First-principles data

- gas-phase dissociative ionization e⁻ + GaF3(NCMe) → GaF2(NCMe) + F⁺ + 2 e⁻, NCMe: acetonitrile: PBE0-D3(BJ)//ωB97X-D3(BJ) (remark: not checked against measurements) thermochemical threshold Eth(0 K) 22.89 eV